Simulation summary

According to HSE06, tetragonal In₂AgZn in No. 99 has a density of states within about 0.2 eV of the Fermi level of 0.304 states/eV per atom.
At the PBEsol level, orthorhombic PdSbAs in No. 31 ((001)-plane biaxial strain: +1.6%) shows a density of states within about 0.2 eV of the Fermi level of 0.401 states/eV per atom, an energy relative to the unstrained cell of 6.236 meV/atom and a mean in-plane stress, positive in tension of 2.958 GPa.
At the r2SCAN level, tetragonal AgCuHgPbSe₄ in No. 82 shows a density of states within about 0.2 eV of the Fermi level of 0.223 states/eV per atom.
According to PBEsol, cubic ordered Mg₀.₅Zn₀.₅Cu₂ in No. 216 has a density of states within about 0.2 eV of the Fermi level of 0.403 states/eV per atom, a shear modulus (Hill average) of 43.61 GPa, a Young's modulus (Hill average) of 116.4 GPa, an elastic constant C11 of 158.4 GPa, an elastic constant C12 of 97.07 GPa and an elastic constant C44 of 55.22 GPa.
According to PBEsol+SOC, tetragonal ScSnTe in No. 129 (under 4 GPa pressure) has a density of states within about 0.2 eV of the Fermi level of 0.493 states/eV per atom.
At the AM05 level, tetragonal Sc₃NiCu₂ in No. 123 shows a density of states within about 0.2 eV of the Fermi level of 0.741 states/eV per atom.
At the HSE06 level, rhombohedral MgCd₂SnO₄ in No. 160 (cell parameters taken from MgCd₂ZnO₄) shows a density of states within about 0.2 eV of the Fermi level of 0.111 states/eV per atom.
According to HSE06, MoAs in P-6m2 (-3% uniaxial strain along [0001]) has a density of states within about 0.2 eV of the Fermi level of 0.379 states/eV per atom and a mean Fermi velocity of 6.248 10⁵ m/s.
According to LAK, orthorhombic Ta₂WZrC₄ in No. 65 has a density of states within about 0.2 eV of the Fermi level of 0.283 states/eV per atom.
At the WC level, orthorhombic Ba₂MgAu in No. 38 shows a density of states within about 0.2 eV of the Fermi level of 0.760 states/eV per atom and a mean Fermi velocity of 3.500 10⁵ m/s.
According to r2SCAN, rhombohedral BaSrAuGa in No. 160 has a density of states within about 0.2 eV of the Fermi level of 0.761 states/eV per atom, a mean Fermi velocity of 2.770 10⁵ m/s, a Drude plasma energy (mean over directions) of 2.359 eV, a Drude plasma energy (in the basal plane) of 2.528 eV, a Drude plasma energy (along c) of 1.979 eV and a resistivity times mean free path, ρλ (mean over directions) of 39.25 10⁻¹⁶ Ω m².
At the SCAN level, tetragonal molybdenum diselenide in No. 136 shows a density of states within about 0.2 eV of the Fermi level of 0.639 states/eV per atom.
According to WC, SrMgInZn in R3m (on the lattice of SrMgAgZn) has a density of states within about 0.2 eV of the Fermi level of 0.619 states/eV per atom and a mean Fermi velocity of 4.842 10⁵ m/s.
According to MS2, GaAl2PBi2 in P3m1 has a density of states within about 0.2 eV of the Fermi level of 0.078 states/eV per atom.
According to mBEEF, orthorhombic ruthenium diboride ([001], [100] shear strain component = +1.5%) has a density of states within about 0.2 eV of the Fermi level of 0.184 states/eV per atom, an energy relative to the unstrained cell of 0.626 meV/atom and a shear stress of 1.544 GPa.
At the PBEsol level, rhombohedral LaNi₂Ga in No. 166 shows a density of states within about 0.2 eV of the Fermi level of 0.720 states/eV per atom, a mean Fermi velocity of 3.794 10⁵ m/s, a shear modulus (Hill average) of 34.50 GPa, a Young's modulus (Hill average) of 92.12 GPa, an elastic constant C11 of 173.2 GPa and an elastic constant C12 of 69.99 GPa.
According to PBEsol, monoclinic Pd₅Sn in No. 5 (remark: doubtful: it relaxed to a cell whose proportions differ from the given one's by over 8%) has a density of states within about 0.2 eV of the Fermi level of 0.637 states/eV per atom, a shear modulus (Hill average) of 51.53 GPa, a Young's modulus (Hill average) of 141.7 GPa, a Poisson's ratio (Hill average) of 0.374, a longitudinal speed of sound in a polycrystal of 4.669 km/s and a transverse speed of sound in a polycrystal of 2.091 km/s.
According to LDA, rhombohedral BaRh₂Sn in No. 166 (uniaxial strain ∥ [0001]: -0.75%) has a density of states within about 0.2 eV of the Fermi level of 0.719 states/eV per atom and a mean Fermi velocity of 4.279 10⁵ m/s.
At the HSE06+D3(BJ) level, trigonal ZrTi₂Se₆ in No. 164 (uniaxial strain ∥ [11̄00]: -2.4%) shows a density of states within about 0.2 eV of the Fermi level of 0.095 states/eV per atom, an energy relative to the unstrained cell of 4.622 meV/atom and a uniaxial stress, positive in tension of -2.835 GPa.
At the BEEF-vdW level, Ca2HfVN4 in P2/m shows a density of states within about 0.2 eV of the Fermi level of 0.455 states/eV per atom.
At the rMS-RPBEl level, monoclinic ordered Mo₀.₂₅W₀.₇₅ in No. 10 (cell parameters taken from TiW₃) shows a density of states within about 0.2 eV of the Fermi level of 0.468 states/eV per atom and a mean Fermi velocity of 7.607 10⁵ m/s.
According to TPSS, cubic Co₂AlSi in No. 225 ((110)-plane biaxial strain: +1.6%) has a density of states within about 0.2 eV of the Fermi level of 0.287 states/eV per atom, a mean Fermi velocity of 6.175 10⁵ m/s, a spin polarisation near the Fermi level of 61.76 % and a largest spin moment on one atom of 0.633 μB.
At the r2SCAN level, Si4GeSn3 in Cmm2 shows a density of states within about 0.2 eV of the Fermi level of 0.016 states/eV per atom.
At the PBEsol level, orthorhombic Ti₅Cu in No. 65 (cell parameters taken from V₅Cu) shows a density of states within about 0.2 eV of the Fermi level of 1.452 states/eV per atom.
At the HSE06 level, tetragonal MoGeP in No. 129 shows a density of states within about 0.2 eV of the Fermi level of 0.636 states/eV per atom, a shear modulus (Hill average) of 54.61 GPa, a Young's modulus (Hill average) of 149.2 GPa, an elastic constant C11 of 202.7 GPa, an elastic constant C12 of 162.9 GPa and an elastic constant C13 of 163.1 GPa.
At the AM05 level, orthorhombic ZrTiHfN₃ in No. 44 shows a density of states within about 0.2 eV of the Fermi level of 0.378 states/eV per atom.
According to HSE06, cubic ScRhNiGa in No. 216 has a density of states within about 0.2 eV of the Fermi level of 0.579 states/eV per atom, a mean Fermi velocity of 4.948 10⁵ m/s, an elastic constant C11 of 112.5 GPa, an elastic constant C12 of 180.7 GPa and an elastic constant C44 of 76.24 GPa.
At the PBEsol level, PdAuNiSn in P3m1 (on the lattice of InAuNiSn) shows a density of states within about 0.2 eV of the Fermi level of 0.513 states/eV per atom, a mean Fermi velocity of 4.547 10⁵ m/s, a Drude plasma energy (mean over directions) of 4.559 eV, a Drude plasma energy (in the basal plane) of 4.743 eV, a Drude plasma energy (along c) of 4.168 eV and a resistivity times mean free path, ρλ (mean over directions) of 13.53 10⁻¹⁶ Ω m².
At the PBEsol level, monoclinic CaZn₂P in No. 8 (cell parameters taken from CaAu₂P) shows a density of states within about 0.2 eV of the Fermi level of 0.400 states/eV per atom, a mean Fermi velocity of 5.219 10⁵ m/s, a Drude plasma energy (mean over directions) of 3.979 eV and a resistivity times mean free path, ρλ (mean over directions) of 18.52 10⁻¹⁶ Ω m².
At the LDA level, cubic Ni₂In in No. 227 (cell parameters taken from Cu₂In) shows a density of states within about 0.2 eV of the Fermi level of 1.343 states/eV per atom and a largest spin moment on one atom of 0.000 μB.
According to WC, hexagonal ReIr₃ in No. 194 (remark: doubtful) has a density of states within about 0.2 eV of the Fermi level of 0.797 states/eV per atom.
According to PBEsol, hexagonal Ti₂PdAgAl₂ in No. 187 has a density of states within about 0.2 eV of the Fermi level of 0.822 states/eV per atom, a shear modulus (Hill average) of 54.33 GPa, a Young's modulus (Hill average) of 143.9 GPa, an elastic constant C11 of 251.7 GPa, an elastic constant C12 of 103.4 GPa and an elastic constant C13 of 85.19 GPa.